Calculated properties

Sr15PbCo8Nb8O48 [F-43m] by r²SCAN+U -> volume per atom 12 A^3/atom
CaTiO3 (01-12) surface [R-3, rhombohedral] by r2SCAN -> H2 adsorption energy ΔE_ads in the molecular state from r2SCAN -0.13 eV
Hg2GeSiP4 [I-4], start: r²SCAN by G0W0 from r²SCAN -> smallest direct quasiparticle gap from G0W0 on top of r2SCAN 1.45 eV, offset of the smallest direct gap above the band gap in G0W0 starting from r2SCAN 0.00 eV
Sc2NiSi [P2_1/m, monoclinic] by r²SCAN+rVV10 -> incompressibility 103 GPa
Li4Bi2O5 [P-1, triclinic] by r2SCAN -> incompressibility 56 GPa
Fe2Co2Ge [R-3m, rhombohedral] by r2SCAN (remark: 70% if the elements aren't told apart) -> Wulff area ratio A_{hkl}/A_total for the dominant form 39 %
ZrSnO4 [Cmmm, orthorhombic] by HSE06 -> computed minimum direct band gap 3.89 eV, computed band gap in the presence of spin-orbit coupling 3.90 eV
ZrSiO4 [I41/amd] by derived from HSE06, and from the study of self-trapping (r²SCAN, with the carrier's self-interaction removed), with any spin-orbit correction -> computed E_g (incl. any SOC shift) − STH level depth 5.22 eV